{"compound": "dissociation of adsorbed SiBr3CH3 into adsorbed SiBr3 and CH3 on Si-terminated ZrSi2(021) (lattice parameters c < a < b)", "method": "harmonic transition-state theory on rev-vdW-DF2", "remark": "this method missed its lab check on barriers; only an estimate, as no saddle converged; further bonds break past the saddle", "log₁₀ of the forward rate constant k_f (s⁻¹) at 200 °C": 2.2, "log₁₀ of the forward rate constant k_f (s⁻¹) at 300 °C": 4.0, "log₁₀ of the forward rate constant k_f (s⁻¹) at 400 °C": 5.2, "log10 of the reverse reaction rate per site in s⁻¹ at unit coverages and 300 °C": -6.4, "log10 of the reactive sticking coefficient at 300 °C": -8.8}
{"compound": "P21/c ZrO2 with 3.12% of the cations replaced by Ga and 3.12% by V", "system": "zero pressure, one Zr30GaVO64 SQS", "method": "DFT-r2SCAN", "remark": "not checked against measurements", "ΔE relative to the polar Pca2_1 phase [meV per formula unit]": -44.6}
{"compound": "amorphous indium-zinc oxide (1:5 In:Zn)", "system": "O atom (neighbours Zn at 2.02 Å (which has 3 O), Zn at 2.11 Å (4 O), In at 2.20 Å (5 O), In at 2.22 Å (5 O); 3.0 Å from the defect) at an O vacancy holding one H (charge +1; as H on metal; the missing O was bonded to 4 Zn; nearest metals Zn at 1.9 Å, Zn at 2.0 Å, Zn at 2.2 Å, Zn at 2.3 Å and Zn at 2.7 Å)", "method": "DFT-r2SCAN", "remark": "such values missed their lab check; a learned potential made the glass", "¹⁷O quadrupolar coupling constant C_Q [MHz]": 2.78, "electric-field-gradient (EFG) asymmetry η": 0.49}
{"compound": "β-N4Si3", "space_group": "P6_3/m", "system": "P–Ti complex (P(Si)–Ti(Si)), charge -2, spin 1/2, about C1 symmetry, nucleus: Si with 4 N at 1.68 to 1.75 Å, 3.1 Å from the atom with the most spin, the lower in isotropic coupling's size of 2 such", "method": "DFT-HSE06", "spin-up minus spin-down electron count in the atom's Voronoi cell [electrons]": 0.011, "s-orbital spin population in the atom's PAW sphere [electrons]": 0.002, "integrated p spin density inside the atomic PAW sphere [electrons]": 0.001, "d-orbital spin population in the atom's PAW sphere [electrons]": 0.002}
{"compound": "diffusion of the pair of substitutional S and a vacancy on Sc sites along the Σ5 (310)[001] symmetric tilt grain boundary in L12 Al3Sc", "method": "DFT-r2SCAN", "remark": "not checked against measurements", "segregation energy relative to the same defect in bulk Al3Sc (negative = favourable) [eV]": -1.81}
{"compound": "Mo/o-Hf0.5Zr0.5O2/Mo stack in short circuit ((001)-oriented Pca2_1 film, (111)-oriented metal)", "system": "single-domain cation-ordered film of 8 cation layers, sharp interfaces, bcc Mo electrodes strained to the film lattice, P relative to cubic fluorite", "method": "r2SCAN+rVV10", "remark": "this method missed its lab check; the electrode is strained by up to 6.3%; an electrode reconstructed; includes any change in the interface's bonding", "electron barrier with polarization pointing away from the electrode minus that with it pointing toward the electrode [eV]": -1.10, "effective screening length of the electrodes [Å]": -0.072}
{"compound": "clean (2 × 1) Si(001) surface", "system": "band of the symmetric B-H stretch of BH2 bonded to Si and Sn (one mode per cell) at the reacting site after the step BH3(g) → BH2* + H* (at the two atoms of one dimer (bare Si and bare Sn)), A_cell = 2.4 nm²", "method": "DFT-PBEsol", "remark": "the product may have lower forms", "d_avg of the bonds involved in the stretching mode [Å]": 1.212}
{"compound": "bilayer of ZrSSe (S-Zr-Se from the bottom) on GaSe sliding from AbbA BaC to AbbA CbA stacking", "system": "stacking order: bottom → top, anions: uppercase, in-plane lattices: strained to match", "method": "r2SCAN+rVV10", "remark": "not checked against measurements", "interlayer binding energy (in AbbA CbA stacking) [meV/Å²]": 16.11, "barrier to slide out of AbbA CbA stacking [meV per unit cell]": 20.05, "sliding barrier per area (out of AbbA CbA stacking) [meV/Å²]": 1.653, "barrier for layer sliding away from the AbbA BaC registry [meV per unit cell]": 8.36}